According to DFT-LDA, a sheet of MoSe2 has a computed band-gap energy of 1.46 eV. At the PBE0 level, ordered PbHf$_{0.5}$Ti$_{0.5}$O$_3$ [No. 123] shows a computed band-gap energy of 4.36 eV. According to LAK, Pt$_3$Pd$_3$GeSi$_2$ [No. 189] (biaxially strained by +3.6% in the (0001) plane, cell otherwise fixed) has a computed band-gap energy of 0.00 eV. At the vdW-DF-C09 level, PbSiCSn [No. 156] shows a computed band-gap energy of 0.00 eV. At the DFT-LDA level, Mg2AsBr [R-3m, #166] (under biaxial strain of +0.5% in the (10-10) plane) (remark: doubtful) shows a computed band-gap energy of 0.45 eV. According to HSE06 hybrid DFT, ordered Ge$_{0.5}$Si$_{0.5}$O$_2$ [No. 46] (at 3 gigapascals) has a computed band-gap energy of 6.20 eV. At the DFT (PBEsol) level, Au4VO4 [I-42m] (+2% uniaxial strain along [001]) shows a computed band-gap energy of 0.00 eV. At the DFT (PBEsol) level, Ag2PdSn [Pm] (-2% biaxial strain in the (001) plane) shows a computed band-gap energy of 0.00 eV.